Computed values

Ag1 Cu3 O2 (0001) in R-3m, 12.5 Å thick film | PBE | surface energy 0.18 J/m^2